{"formula": "ordered Ge0.25Si0.75", "sg": "R3m", "case": "neutral Ge monovacancy, +1.5% equibiaxial strain in (0001) ∥ cubic {111}, supercell size: 28 atoms", "xc": "HSE", "calculated max. energy gap near E_F [eV]": 0.621, "calculated energy separation between the highest filled and lowest empty states [eV]": 0.000}
{"formula": "Si2CO6", "sg": "C2", "case": "N incorporated on the O sublattice (site 1 of 3), dopant: N, 16.7%", "xc": "HSE06@PBE", "calculated max. energy gap near E_F [eV]": 4.447, "calculated energy separation between the highest filled and lowest empty states [eV]": 2.560, "total spin moment per cell [μ_B]": 1, "maximum spin magnetic moment on a single atom [μ_B]": 0.288}